{"formula": "As_2O≡Ga• centre near the interface of Al2O3 on cation-terminated In0.5Ga0.5As(001)", "case": "0.5 Å into the In0.5Ga0.5As from interface 2, the lower cation-terminated (001) face of In0.5Ga0.5As against Al2O3, total charge 0, reaction: among the atoms of Ga-H + H′2, a step that breaks In-H and H-H and forms Ga-H, In-O and H-H", "xc": "HISS + transition-state theory with a kT/h prefactor", "remark": "one path at one site in one model; a more direct path may be much lower; not checked against measurements", "log10 k_−1 (k_−1 in s⁻¹, reverse step, ZPE-corrected) at 125 °C": 2.4, "log10 k_−1 (k_−1 in s⁻¹, reverse step, ZPE-corrected) at 400 °C": 6.9}
{"formula": "interfacial Si dangling bond (C₃ back-bonds) at nitrided SiO2 on polar 4H-SiC", "case": "0.7 Å into the 4H-SiC from interface 1, the Si face, (0001), of 4H-SiC against nitrided SiO2, total charge 0, reaction: Si-H + HF → Si-F + H2", "xc": "r²SCAN+rVV10 + transition-state theory with a kT/h prefactor", "remark": "one path at one site in one model; the products have a lower arrangement; not checked against measurements", "log10 k_−1 (k_−1 in s⁻¹, reverse step, ZPE-corrected) at 125 °C": -20.0, "log10 k_−1 (k_−1 in s⁻¹, reverse step, ZPE-corrected) at 400 °C": -6.3}
{"formula": "near-interface Si dangling bond backed by three O, SiO2 on Si0.5Ge0.5(001) strained to Si", "case": "3.6 Å into the amorphous SiO2 from interface 2, total charge 0, reaction: Si-Cl + H2O → Si-OH + HCl", "xc": "HISS + transition-state theory with a kT/h prefactor", "remark": "one path at one site in one model; not checked against measurements", "log10 k_−1 (k_−1 in s⁻¹, reverse step, ZPE-corrected) at 125 °C": -6.8, "log10 k_−1 (k_−1 in s⁻¹, reverse step, ZPE-corrected) at 400 °C": 1.5}
{"formula": "near-interface trivalent silicon (two Si back bonds, one O back bond), HfO2 on Si(001)", "case": "0.6 Å into the Si from interface 2, the lower (001) face of Si against HfO2, total charge 0, reaction: among the atoms of Si-F + H2O, a step that breaks Si-F, Hf-O, O-Hf, Hf-O and O-H and forms Si-O, O-Hf, O-H, Hf-F and Hf-O", "xc": "r²SCAN + transition-state theory with a kT/h prefactor", "remark": "one path at one site in one model; a more direct path may be much lower; an end point may not be fully relaxed; the products have a lower arrangement; not checked against measurements", "log10 k_−1 (k_−1 in s⁻¹, reverse step, ZPE-corrected) at 125 °C": 6.9, "log10 k_−1 (k_−1 in s⁻¹, reverse step, ZPE-corrected) at 400 °C": 9.6}
{"formula": "V_O near the interface of orthorhombic HfO2 with its (100) face on amorphous SiO2", "case": "5.0 Å into the amorphous SiO2 from interface 1, total charge +1, reaction: Si-H-Si → Si-Si + H on a nearby anion", "xc": "HSE06 + transition-state theory with a kT/h prefactor", "remark": "one path at one site in one model; the end differs between HSE06 and r2SCAN; not checked against measurements", "log10 k_−1 (k_−1 in s⁻¹, reverse step, ZPE-corrected) at 125 °C": 7.8, "log10 k_−1 (k_−1 in s⁻¹, reverse step, ZPE-corrected) at 400 °C": 10.1}
{"formula": "a regular Si-O bond near the interface of nitrided SiO2 on Si(001)", "case": "0.9 Å into the amorphous SiO2 from interface 1, total charge 0, reaction: among the atoms of Si-O + H2O, a step that breaks O-H and forms Si-O and O-H", "xc": "HISS + transition-state theory with a kT/h prefactor", "remark": "one path at one site in one model; a more direct path may be much lower; a higher saddle may be missing; not checked against measurements", "log10 k_−1 (k_−1 in s⁻¹, reverse step, ZPE-corrected) at 125 °C": 6.1, "log10 k_−1 (k_−1 in s⁻¹, reverse step, ZPE-corrected) at 400 °C": 9.1}
{"formula": "N vacancy near the pseudomorphic Al0.25Ga0.75N/GaN(0001) interface", "case": "6.2 Å into the GaN from interface 2, the N face, (000-1), of GaN against Al0.25Ga0.75N, total charge +2, reaction: H in the N vacancy → the vacancy + H on a nearby anion", "xc": "r²SCAN + transition-state theory with a kT/h prefactor", "remark": "one path at one site in one model; the products have a lower arrangement; not checked against measurements", "log10 k_−1 (k_−1 in s⁻¹, reverse step, ZPE-corrected) at 125 °C": 5.2, "log10 k_−1 (k_−1 in s⁻¹, reverse step, ZPE-corrected) at 400 °C": 8.6}
{"formula": "a regular Si-O bond near the interface of amorphous SiO2 on β-Ga2O3(-201)", "case": "1.7 Å into the amorphous SiO2 from interface 1, total charge 0, reaction: Si-O + H2O → Si-OH + H-O", "xc": "HSE06 + transition-state theory with a kT/h prefactor", "remark": "one path at one site in one model; the bonds that change differ from those named; not checked against measurements", "log10 k_−1 (k_−1 in s⁻¹, reverse step, ZPE-corrected) at 125 °C": -2.0, "log10 k_−1 (k_−1 in s⁻¹, reverse step, ZPE-corrected) at 400 °C": 4.3}